DFT results

Q: What does rMS-RPBEl give for neutral antisite P on the As sublattice (next to 3 Al and 1 In) in rhombohedral AlIn₃P₃As [R3m, No. 160] (48 atoms per supercell)?
A: The computed widest band gap in the vicinity of the Fermi level is 0.909 eV and the computed HOMO-LUMO energy gap ΔEHL is 0.909 eV.